Calculated properties

Mg2ZnWN4 in I-42m | DFT (r2SCAN) | powder d_eff 6.51 pm/V | maximum second-order NLO coefficient d for co-polarized fundamental and SH waves 8.90 pm/V | Miller δ 0.087 pm/V